Within r2SCAN meta-GGA, RbN (P1̄) is found to have a D_calc of 2.18 g cm⁻³, an atomisation energy per atom of 2.91 eV/atom and a DOS(E_F) of 0.49 per eV per atom.